We ran r²SCAN on Hf2Al (I4/mcm) and found that its F<sub>vib</sub>(50 K) is 31 meV per atom, its F<sub>vib</sub>(100 K) is 26 meV per atom, its F<sub>vib</sub>(200 K) is 5 meV per atom, its F<sub>vib</sub>(298 K) is -27 meV per atom, its F<sub>vib</sub>(600 K) is -167 meV per atom and its F<sub>vib</sub>(1000 K) is -412 meV per atom. We ran r2SCAN+rVV10 on C16H24AgKN4O12 (I4/m) and found that its F<sub>vib</sub>(50 K) is 200 meV per atom, its F<sub>vib</sub>(100 K) is 199 meV per atom, its F<sub>vib</sub>(200 K) is 192 meV per atom, its F<sub>vib</sub>(298 K) is 181 meV per atom, its F<sub>vib</sub>(600 K) is 126 meV per atom and its F<sub>vib</sub>(1000 K) is 15 meV per atom. When Tl6SI4 (P4/mnc) is calculated with r2SCAN+rVV10, the F<sub>vib</sub>(50 K) is 7 meV per atom, the F<sub>vib</sub>(100 K) is -6 meV per atom, the F<sub>vib</sub>(200 K) is -50 meV per atom, the F<sub>vib</sub>(298 K) is -106 meV per atom, the F<sub>vib</sub>(600 K) is -323 meV per atom and the F<sub>vib</sub>(1000 K) is -670 meV per atom. When Mg2(SeO3)F2 (Pnma) is calculated with r²SCAN, the F<sub>vib</sub>(50 K) is 68 meV per atom, the F<sub>vib</sub>(100 K) is 66 meV per atom, the F<sub>vib</sub>(200 K) is 59 meV per atom, the F<sub>vib</sub>(298 K) is 43 meV per atom, the F<sub>vib</sub>(600 K) is -39 meV per atom and the F<sub>vib</sub>(1000 K) is -204 meV per atom. We ran r2SCAN+U on MnFeGaO4 (Imma) and found that its F<sub>vib</sub>(50 K) is 65 meV per atom, its F<sub>vib</sub>(100 K) is 64 meV per atom, its F<sub>vib</sub>(200 K) is 56 meV per atom, its F<sub>vib</sub>(298 K) is 41 meV per atom, its F<sub>vib</sub>(600 K) is -41 meV per atom and its F<sub>vib</sub>(1000 K) is -207 meV per atom. When triclinic TaSbF<sub>10</sub> (#2) is calculated with r2SCAN+rVV10, the F<sub>vib</sub>(50 K) is 57 meV per atom, the F<sub>vib</sub>(100 K) is 54 meV per atom, the F<sub>vib</sub>(200 K) is 39 meV per atom, the F<sub>vib</sub>(298 K) is 16 meV per atom, the F<sub>vib</sub>(600 K) is -91 meV per atom and the F<sub>vib</sub>(1000 K) is -290 meV per atom. We ran r²SCAN on tetragonal K<sub>2</sub>PtH<sub>4</sub> (#136) and found that its F<sub>vib</sub>(50 K) is 123 meV per atom, its F<sub>vib</sub>(100 K) is 120 meV per atom, its F<sub>vib</sub>(200 K) is 106 meV per atom, its F<sub>vib</sub>(298 K) is 86 meV per atom, its F<sub>vib</sub>(600 K) is -4 meV per atom and its F<sub>vib</sub>(1000 K) is -170 meV per atom. When monoclinic AsSeI (#14) is calculated with r2SCAN+rVV10, the F<sub>vib</sub>(50 K) is 21 meV per atom, the F<sub>vib</sub>(100 K) is 13 meV per atom, the F<sub>vib</sub>(200 K) is -16 meV per atom, the F<sub>vib</sub>(298 K) is -56 meV per atom, the F<sub>vib</sub>(600 K) is -223 meV per atom and the F<sub>vib</sub>(1000 K) is -504 meV per atom. We ran r²SCAN on β-dicalcium silicate (#14) and found that its F<sub>vib</sub>(50 K) is 75 meV per atom, its F<sub>vib</sub>(100 K) is 74 meV per atom, its F<sub>vib</sub>(200 K) is 66 meV per atom, its F<sub>vib</sub>(298 K) is 51 meV per atom, its F<sub>vib</sub>(600 K) is -30 meV per atom and its F<sub>vib</sub>(1000 K) is -192 meV per atom. We ran r2SCAN+rVV10 on tetragonal ordered MgSn<sub>0.5</sub>Si<sub>0.5</sub>As<sub>2</sub> (#82) and found that its F<sub>vib</sub>(50 K) is 37 meV per atom, its F<sub>vib</sub>(100 K) is 33 meV per atom, its F<sub>vib</sub>(200 K) is 16 meV per atom, its F<sub>vib</sub>(298 K) is -12 meV per atom, its F<sub>vib</sub>(600 K) is -139 meV per atom and its F<sub>vib</sub>(1000 K) is -365 meV per atom. We ran r2SCAN+rVV10 on orthorhombic Hg<sub>2</sub>CdTe<sub>2</sub>Se (#36) and found that its F<sub>vib</sub>(50 K) is 14 meV per atom, its F<sub>vib</sub>(100 K) is 4 meV per atom, its F<sub>vib</sub>(200 K) is -32 meV per atom, its F<sub>vib</sub>(298 K) is -79 meV per atom, its F<sub>vib</sub>(600 K) is -269 meV per atom and its F<sub>vib</sub>(1000 K) is -581 meV per atom. When Hf2AlN MAX phase (P63/mmc) is calculated with r²SCAN, the F<sub>vib</sub>(50 K) is 48 meV per atom, the F<sub>vib</sub>(100 K) is 46 meV per atom, the F<sub>vib</sub>(200 K) is 32 meV per atom, the F<sub>vib</sub>(298 K) is 9 meV per atom, the F<sub>vib</sub>(600 K) is -100 meV per atom and the F<sub>vib</sub>(1000 K) is -302 meV per atom.